Computed values

C$_4$S$_2$F$_{12}$(10$\bar{2}$) (P2$_1$/c); r2SCAN+rVV10; surface energy 0.1 J/m²
C14 Mo$_2$Co$_3$Si(20$\bar{2}$3), no spin; PBEsol; surface energy 3.2 J/m²
Y$_2$RuO$_6$(011) (P2$_1$/c); r2SCAN+rVV10; surface energy 1.0 J/m²
Bi$_3$SbTe$_6$(10$\bar{3}$) (P2$_1$/m); r²SCAN; surface energy 0.1 J/m²